Task: estimate the r2SCAN+rVV10 result for a top Ti atom (originally bonded to 5 O) carrying 3 CF3COO (the surface has 3 H on its O atoms) on bare TiO2 anatase (101) (surface unit cell of 1.55 nm²) (remark: a state may be metastable).
Answer: Bader atomic charge of Ti 2.35 e, total net charge on the ligands (Bader) -2.13 e, Ti atom outward displacement 0.31 Å, minimum Ti-surface bond length 1.88 Å and no. of Ti-surface bonds left 4

Q: What does HSE06 give for Ti_Mo in free-standing monolayer 2H-MoS2 under 2% biaxial compressive strain (remark: such sites, shapes and spins missed their lab check)?
A: The Bader net charge on titanium in charge state -1 is 1.68 e, the total spin moment, charge state -2 is 0.0 Bohr magnetons, the d_NN(Ti–S), q = -2 is 2.38 Å and the Bader net charge on titanium in charge state -2 is 1.67 e.

Q: What does r²SCAN give for the Ti interstitial in AlAs8Ga7 in F-43m (ordered alloy)?
A: The net atomic charge of Ti from Bader analysis, defect charge state +2 is 1.27 e and the net atomic charge of Ti from Bader analysis, defect charge state +1 is 1.11 e.

Q: What does r2SCAN+rVV10 give for interstitial Ti in Al4Sb3As in P-43m (an ordered alloy)?
A: The net atomic charge of Ti from Bader analysis, defect charge state +2 is 1.15 e and the net atomic charge of Ti from Bader analysis, defect charge state +1 is 0.96 e.